Simulation summary

DFT-r2SCAN predicts that intermetallic W2Fe7Ga3 (Immm, orthorhombic) has a cell volume per atom of 12.7 A^3/atom.